Compound; Symmetry; Case; Functional; Remark; Result
monoclinic (P21/c) ZrO2 with Y on 6.25% of the cation sites and compensating vacancies on 1.56% of the O sites, with the dopants filling adjacent cation planes in turn, normal to the polar phase's b axis; -; stress-free, Zr30Y2O63 cell; r2SCAN+rVV10; -; "density ρ 5.753 g/cm3; effective polar phonon frequency ω_eff 344 cm-1"
hydroxylated α-cristobalite SiO2(101) with 4.9 single silanols per nm²; -; reaction O-H* + Si(nPr)Cl3 → O-Si(nPr)Cl2* + HCl (first ligand exchange), slab model with a 1.63 nm² lateral cell; ωB97M-V//r2SCAN+rVV10; "r2SCAN+rVV10 missed its lab check on barriers; a higher saddle may lie on the way"; "forward reaction barrier from the adsorbed state 0.82 eV; saddle-point energy relative to the separated reactants 0.18 eV; reverse barrier from the adsorbed products 1.17 eV; maximum uphill energy along the full pathway through desorption, from any state to any later one 0.82 eV"
amorphous InGaZnO4 of low density (5.24 g/cm³); -; "O atom (bonded to 1 In and 3 Zn; 3.49 Å from the defect) at an O vacancy holding one H (charge -1; as H on metal; the missing O was bonded to 2 In and 2 Zn; nearest metals In at 1.5 Å, In at 2.1 Å, Zn at 2.5 Å, Zn at 2.6 Å and Ga at 3.9 Å)"; DFT (r2SCAN); "such values missed their lab check; a learned potential made the glass; metals trap two of the electrons, and in HSE06 such forms are almost never as stable as charge +1"; "¹⁷O quadrupolar coupling constant C_Q 2.98 MHz; electric field gradient asymmetry parameter 0.75"
pair of neutral Ne and Na atoms in vacuum; -; lowest electronic state found, interaction energy divided by the bare nuclear Coulomb repulsion; scalar-relativistic r2SCAN; not checked against measurements; "screening function at an interatomic distance of 0.1 Å 0.528; screening function at an interatomic distance of 0.125 Å 0.464; screening function at an interatomic distance of 0.15 Å 0.411; screening function at an interatomic distance of 0.2 Å 0.332; screening function at an interatomic distance of 0.25 Å 0.270; screening function at an interatomic distance of 0.3 Å 0.217"
hexagonal Os (osmium); P63/mmc; shear displacement of 1/3[-12-10] across the (10-10) slip plane, stretched by 3% perpendicular to the plane, with the work term for that constant stress included; DFT (r2SCAN); "not checked against measurements; the true top may lie between two points"; "unstable stacking fault energy γ_usf with in-plane relaxation also allowed 1097 mJ/m²; fraction of the full slip at which the generalized stacking fault energy peaks, also relaxed laterally 0.68"
YAu2; I4/mmm; -; RPBE; not checked against measurements; "combined area of the spin-up and spin-down Fermi surfaces 19.0 Å⁻²; ⟨v_F⟩ 7.34 ×10⁵ m/s; density of states at the Fermi level 0.388 states/(eV atom)"
single O vacancy in the near-interface region of an amorphous Al2O3/(-201)-oriented β-Ga2O3 structure; -; site in the amorphous Al2O3 film, 1.9 Å off interface 2, CN = 3 (Al); hybrid DFT (HSE06); "one site in one model; a lower structure may be missing; this method missed its lab check"; effective correlation energy U_eff at charge state +1 -1.28 eV
hexagonal boron nitride; -; V_B defect, at the measured lattice, charge -1, spin 1, about D3h symmetry, nucleus: B with 3 N at 1.44 to 1.45 Å, 3.3 Å from the atom with the most spin, mean of 6 alike; PBEsol on HSE06 geometries; -; "¹¹B isotropic HFCC 0.02 MHz; A_dip(¹¹B) (A∥ = A_iso + 2A_dip) 0.35 MHz; ¹¹B quadrupolar coupling constant C_Q 3.46 MHz; ∫(ρ↑ − ρ↓) dV over the atom's Voronoi cell 0.000 electrons"
the gas-phase reaction CH3N(CH3)CHO → CH3N(CH3)CO + H; -; -; r2SCAN+rVV10//PBE0-D3(BJ); not checked against measurements; heat of reaction, ΔH, at 298 K 378.6 kJ/mol
a 2-atom Ir cluster on monolayer WS2; -; lowest heaped or upright form; r2SCAN+rVV10; -; "shortest Ir-Ir bond length in the cluster 2.30 Å; d_min to surface S 2.30 Å; overall charge state of the cluster from Bader charge analysis 0.09 e; net Hirshfeld spin moment of the cluster 3.1 μ_B; cluster/support interaction energy with the isolated cluster kept at its adsorbed geometry (positive for attraction) 2.62 eV"
Al3Sc; Pm-3m; interstitial C, under 1 bar each of CH4 and H2, if no compound forms; RPBE on rescaled r2SCAN geometries; not checked against measurements; "log10 of the equilibrium concentration of dissolved C in atoms per host atom at 100 °C -22.3; log10 of the equilibrium concentration of dissolved C in atoms per host atom at 400 °C -10.1; log10 of the equilibrium concentration of dissolved C in atoms per host atom at 800 °C -4.2"
the aqueous equilibrium [PtCl2(OH)2(H2O)2] + Cl⁻ + H⁺ ⇌ [PtCl3(OH)(H2O)2] + H2O; -; -; ωB97M-V/SMD//B3LYP-D4 with 12 explicit outer waters plus a DLPNO-CCSD(T) correction found without them; not checked against measurements, and ωB97M-V/SMD's mean absolute error on binding constants is 1.8 log units; decadic logarithm of K_eq at 25 °C 6.8
4H-carborundum; -; Ge_C defect, 4H polytype, C(h) site, q = +1, 1 unpaired electron, no phonon-carrier scattering, directionally averaged; r2SCAN + T-matrix and Boltzmann transport; "this method missed its lab check on dopants that give free carriers; the defect's scattering is probably a little low; leaves out scattering by the defect's spin or reorientation; rough, as it's largely extrapolated to long waves; rough, as its electronic state depends on the k-points"; 300 K lattice thermal conductivity at a defect density of 1E21 cm-3 54.4 W/mK
the second intermediate in the aqueous cleavage of the Si-O bond of SiF3-OB(OH)2 (a cluster model of borosilicate glass) by acid hydrolysis with H3O⁺; -; "3 further explicit waters, etchant at 1 mol/L, associative path; at this point: adduct"; B3LYP-D4/C-PCM; -; Si(central)–O(leaving) bond length 1.696 Å
a shorted capacitor of tetragonal (P4mm) BaTiO3 (001) between RuO2-ended SrRuO3(001) electrodes; -; 17 cation planes thick, ending in BaO, cubic perovskite SrRuO3 strained to fit the film, abrupt single-domain model, with Pb in place of all the outermost cations at its top interface, at the top electrode; PBEsol on r2SCAN+rVV10 geometries; "the same calculation in r2SCAN+rVV10 missed its lab check; sensitive to spin; a band edge may be pinned at the Fermi level; a band edge is near the Fermi level in r2SCAN+rVV10, so carriers may spill into the film; includes any change in the interface's bonding"; Φ_n(P away from electrode) − Φ_n(P toward electrode) 0.53 eV
pair of neutral C and V atoms in vacuum; -; lowest state found, head-on (180° c.m. scattering), c.m. energies; scalar-relativistic Hartree-Fock; not checked against measurements; "distance of closest approach at 3 eV 1.354 Å; distance of closest approach at 10 eV 1.121 Å; distance of closest approach at 30 eV 0.921 Å; distance of closest approach at 100 eV 0.711 Å; distance of closest approach at 300 eV 0.525 Å; distance of closest approach at 1000 eV 0.3292 Å"